Ga3AlAs2Sb2 (R3m)
functional: DFT-LDA
remark: doubtful: it includes the strain energy of another functional's geometry
heat of formation: -0.2 eV/atom

hexagonal InZrHf (#194)
functional: DFT-LDA
heat of formation: -0.3 eV/atom

InAlN2 (P3m1), +0.5% uniaxial strain along [0001]
functional: LAK
CBM effective mass: 0.19 mₑ

hexagonal CdMg<sub>3</sub>O<sub>4</sub> (#187)
functional: r²SCAN
remark: doubtful
hole eff. mass (directional harmonic avg.): 1.084 mₑ

rhombohedral RuFrF<sub>6</sub> (#166)
functional: r2SCAN+rVV10
heat of formation: -2.4 eV/atom

cubic TaRbF<sub>3</sub> (#221), -0.75% biaxial strain in the (001) plane
functional: PET-OMAD-S (machine-learned potential)
remark: without LO-TO splitting
ω<sub>max</sub>(Γ): 470 cm⁻¹

monoclinic SiGeC<sub>3</sub> (#8)
functional: vdW-DF3-opt2
remark: doubtful: it includes the strain energy of another functional's geometry
enthalpy of mixing ΔH<sub>mix</sub> from the C2/m end members Si<sub>2</sub>C<sub>3</sub> and Ge<sub>2</sub>C<sub>3</sub>: 4.724 meV per atom

monoclinic NbScSrBaO<sub>6</sub> (#8)
functional: GGA-PBEsol
remark: doubtful
hole eff. mass (directional harmonic avg.): 1.994 mₑ

Rb3KO2 (P-4m2)
functional: PET-OMat-S (machine-learned potential)
V/N: 26 Å3/atom

tetragonal Pt<sub>3</sub>Zr<sub>5</sub> (#115)
functional: PET-MAD-S 1.6 (machine-learned potential)
Voigt–Reuss–Hill shear modulus: 34.07 GPa
E<sub>VRH</sub>: 94.00 GPa
c<sub>11</sub>: 185.0 GPa
c<sub>12</sub>: 91.98 GPa
c<sub>13</sub>: 96.45 GPa
c<sub>33</sub>: 241.6 GPa

tetragonal Sn<sub>2</sub>Ru (#140), +2% biaxial strain in the (110) plane
functional: PET-OMAD-S (machine-learned potential)
remark: without LO-TO splitting
ω<sub>max</sub>(Γ): 220 cm⁻¹

hexagonal Nb<sub>2</sub>TiN<sub>3</sub> (#186)
functional: TM
remark: doubtful: it includes the strain energy of another functional's geometry
heat of formation: -1.0 eV/atom

rhombohedral In<sub>2</sub>AuNi (#160)
functional: OFR2
density of states N(E) averaged over approximately E<sub>F</sub> ± 0.2 eV: 0.505 states/eV per atom
⟨v<sub>F</sub>⟩: 6.067 10⁵ m/s

InAl2P2As (P3m1)
functional: GGA-PBEsol
remark: without LO-TO splitting
ω<sub>max</sub>(Γ): 429 cm⁻¹

rhombohedral ScBi<sub>3</sub>Se<sub>3</sub>Te<sub>3</sub> (#160)
functional: rVV10
V/N: 32 Å3/atom

tetragonal Na<sub>3</sub>SbSe<sub>4</sub> (#121)
functional: PET-OMAD-S (machine-learned potential)
remark: without LO-TO splitting
ω<sub>max</sub>(Γ): 248 cm⁻¹

monoclinic CuAuCs<sub>4</sub>As<sub>2</sub> (#12), +0.75% uniaxial strain along [100]
functional: PET-MAD-S 1.6 (machine-learned potential)
strain energy per atom: 0.137 meV per atom
uniaxial normal stress (compression negative): 0.161 GPa

orthorhombic Pb<sub>2</sub>PtCaO<sub>6</sub> (#65), +1.5% uniaxial strain along [100]
functional: MACE-MPA-0 (machine-learned potential)
wavenumber of the lowest-lying optical phonon at the Brillouin zone centre (negative if imaginary): 65.26 cm⁻¹

monoclinic CaP<sub>4</sub> (#14)
functional: r²SCAN
hole eff. mass (directional harmonic avg.): 0.577 mₑ

monoclinic P<sub>2</sub>Te (#11)
functional: rev-vdW-DF2
heat of formation: 0.1 eV/atom

Ca2Ga4Se5S3 (P1)
functional: r²SCAN
heat of formation: -1.2 eV/atom

AuSbS2 (P-1)
functional: GGA-PBEsol
heat of formation: -0.1 eV/atom

hexagonal SnCuAs (#186)
functional: HSEsol
density of states N(E) averaged over approximately E<sub>F</sub> ± 0.2 eV: 0.280 states/eV per atom

monoclinic Al<sub>2</sub>InScN<sub>4</sub> (#10), +2% biaxial strain in the (001) plane, other dimensions held
functional: MS2
calculated min. direct gap: 2.202 eV

trigonal SiP (#164), -2% biaxial strain in the (0001) plane
functional: optB88-vdW
strain energy per atom: 10.02 meV per atom
mean in-plane stress (negative in compression): -3.866 GPa

trigonal BaGe<sub>2</sub> (#164)
functional: r²SCAN
wavenumber of the lowest-lying optical phonon at the Brillouin zone centre (negative if imaginary): 101.3 cm⁻¹

monoclinic Cu<sub>2</sub>BeGeTe<sub>2</sub>Se<sub>2</sub> (#5)
functional: HSE
enthalpy of mixing ΔH<sub>mix</sub> from the I-4 end members BeCu<sub>2</sub>GeTe<sub>4</sub> and BeCu<sub>2</sub>GeSe<sub>4</sub>: 23.63 meV per atom

Ti6CN5 (R32)
functional: HSE
net spin moment: 0.4 μB per atom

V2Co3 (I4/mmm)
functional: r2SCAN+rVV10
remark: doubtful: it includes the strain energy of another functional's geometry
heat of formation: 0.0 eV/atom

tetragonal Ni<sub>2</sub>YSi<sub>2</sub> (#139)
functional: OFR2
density of states N(E) averaged over approximately E<sub>F</sub> ± 0.4 eV: 0.648 states/eV per atom

monoclinic Be2HgZnS4 (Cm, no. 8)
functional: GGA-PBEsol
wavenumber of the lowest-lying optical phonon at the Brillouin zone centre (negative if imaginary): 37.64 cm⁻¹
mean electronic dielectric constant ε<sub>∞</sub>: 6.541
directionally averaged long-wavelength refractive index: 2.558

tetragonal AgBa<sub>4</sub>LiC<sub>2</sub>O<sub>10</sub> (#121)
functional: HSE
calculated energy gap: 3.2 eV